Simulation summary

Ca6Sn2O (space group Fm-3m), Pb_Sn center, 1 in every 8 substituted by DFT-HSE06 → substitutional energy 0.21 eV
La2Pd3TiGe4 (space group C222), Cd_Pd center (5-fold site), 1 in every 9 substituted by DFT-r2SCAN → substitutional energy 1.48 eV
GeS2 (space group Fdd2), Se_Ge center (site 1 of 2), 1 in every 12 substituted by DFT-HSE06 → substitutional energy 3.10 eV
InGa6As6Sb (space group Cm), Sn_Ga center (site 5 of 6), 1 in every 18 substituted by DFT-PBEsol (remark: doubtful) → substitutional energy 1.01 eV